We ran GGA-PBEsol on In2GaAl2N5 (I-4m2) and found that its mean electron mass is 0.14 electron masses.

When IO6ScSn (P312) is calculated with MS1, the mean electron mass is 0.84 electron masses.

We ran r²SCAN on HgS7SeZn7 (P3m1) and found that its mean electron mass is 0.18 electron masses.

We ran LDA (VWN) on BGa2P3 (P3m1) and found that its mean electron mass is 0.38 electron masses.

When Al3GaSSeTe2 (Cm) is calculated with optB86b-vdW, the mean electron mass is 0.32 electron masses.

We ran r²SCAN on Bi2CuMnO6 (C2/m) (remark: not the ground state) and found that its mean electron mass is 1.24 electron masses.

When CaSiPAs (I212121) is calculated with r²SCAN (remark: doubtful), the mean electron mass is 0.49 electron masses.

When RbLiHgTe2 (I-4m2) is calculated with optPBE-vdW, the mean electron mass is 0.10 electron masses.

We ran GGA-PBEsol on CdMg2Se4Zn (P-4m2) and found that its mean electron mass is 0.13 electron masses.

We ran SCAN+rVV10 on AuBiS2 (R-3m) and found that its mean electron mass is 0.23 electron masses.

We ran GGA-PBEsol on AgAs2LiSr2 (P-6m2) (remark: doubtful: the gap is so narrow that the bands may be inverted) and found that its mean electron mass is 0.03 electron masses.

We ran MVS on AsBiSeZn (R3m) and found that its mean electron mass is 0.44 electron masses.

We ran r²SCAN+D3(BJ) on O6P2Ra (P-31m) and found that its mean electron mass is 0.51 electron masses.

When Ra3S4Sr (Cmmm) is calculated with TASK (remark: doubtful), the mean electron mass is 0.47 electron masses.

We ran rev-vdW-DF2 on As8Ge4Mg3Zn (P1) and found that its mean electron mass is 0.05 electron masses.

When AuKSe2Zn (Cmme) is calculated with optB88-vdW, the mean electron mass is 0.28 electron masses.

We ran r²SCAN on B4GaN3P2 (Imm2) and found that its mean electron mass is 0.46 electron masses.

We ran r²SCAN on Cd4PbS5 (R3m) and found that its mean electron mass is 0.26 electron masses.

When ordered Ge0.7Si0.3 (Imm2) is calculated with HSE, the mean electron mass is 0.25 electron masses.

We ran GGA-PBEsol on FGaLi2O2 (P-3m1) and found that its mean electron mass is 0.49 electron masses.

When ordered CdTe0.25Se0.75 (P-43m) is calculated with SCAN, the mean electron mass is 0.08 electron masses.

We ran GGA-PBEsol on Mg4Pb2SSe5 (C2/m) (remark: doubtful) and found that its mean electron mass is 0.29 electron masses.

When Ca2F6Mg (I4/mmm) is calculated with WC, the mean electron mass is 0.58 electron masses.

When Be4Cd2S3Se3 (P3m1) is calculated with GGA-PBEsol, the mean electron mass is 0.26 electron masses.

When I6In2Pb (R3) is calculated with GGA-PBEsol, the mean electron mass is 0.86 electron masses.

We ran mTASK on Cs2Te5 (C2/m) and found that its mean electron mass is 0.38 electron masses.

When AuFRaTe (P4/nmm) is calculated with WC, the mean electron mass is 0.31 electron masses.

When BN4PSi (R3) is calculated with MS0, the mean electron mass is 1.61 electron masses.

We ran GGA-PBEsol on Cl6CsNa2Rh (R-3) (remark: doubtful) and found that its mean electron mass is 2.90 electron masses.

When Ag2GaInO4 (R-3m) (1 + 1 superlattice) is calculated with GGA-PBEsol, the mean electron mass is 0.30 electron masses.

When NaScCu2Cl6 (R-3) is calculated with LDA (remark: doubtful), the mean electron mass is 2.64 electron masses.

When Ti2SnO6 (P-31m) is calculated with r²SCAN, the mean electron mass is 0.85 electron masses.